{"formula": "α-cristobalite SiO2(101) (Si-H density 4.9 nm⁻²)", "case": "O atom (in C2H5O2; bonded to H and C; donating an H bond to O) of reacted acetic acid (turned into C2H5O2 (with H from the slab, on Si)), coverage = 0.61/nm2", "xc": "r²SCAN ΔSCF on r²SCAN+rVV10 geometries", "remark": "its lab check passed, but had no case like this; other products may be lower", "core-level O 1s binding energy (from the vacuum level of the adsorbate-free surface, calibrated to one measured line) [eV]": 538.39, "core-level O 1s binding-energy shift (relative to the substrate's own line) [eV]": 0.66, "initial-state part of the O 1s shift (relative to the substrate's own line) [eV]": 0.17, "final-state (screening) part of the O 1s shift (relative to the substrate's own line) [eV]": 0.49}
{"formula": "(-111)-oriented monoclinic HfO2 after surface hydroxylation (2.3 × 10¹⁴ terminal and 2.3 × 10¹⁴ bridging OH groups/cm²)", "case": "surface O atom (bonded to H and 2 Hf; 0.3 Å below the adsorbate-free surface's top heavy atom) beside the adsorbed product of the step O-Hf(OtBu)3* + H2O → O-Hf(OH)(OtBu)2* + tBuOH (earlier: Hf(OtBu)4 binds at O-H and loses OtBu as tBuOH), coverage = 0.76/nm2", "xc": "r²SCAN ΔSCF on r²SCAN+rVV10 geometries", "remark": "its lab check passed, but had no case like this; the product may have lower forms", "core-level O 1s binding energy (from the vacuum level of the adsorbate-free surface, calibrated to one measured line) [eV]": 536.29, "core-level O 1s binding-energy shift (relative to the substrate's own line) [eV]": 1.09, "initial-state part of the O 1s shift (relative to the substrate's own line) [eV]": 0.18, "final-state (screening) part of the O 1s shift (relative to the substrate's own line) [eV]": 0.91}